Computed values

CCSD(T)//ωB97X-D3(BJ) predicts that dissociative electron attachment to gas-phase SnOF yielding O⁻ and SnF (remark: not checked against measurements) has a thermochemical reaction threshold ΔE(0 K) of 2.01 eV. ωB97M-V//ωB97X-D3(BJ) predicts that the gas-phase dissociative electron attachment e⁻ + Ru(CO)3(PH3) → Ru(CO)2(PH3)⁻ + CO (remark: not checked against measurements) has a thermochemical reaction threshold ΔE(0 K) of 0.58 eV.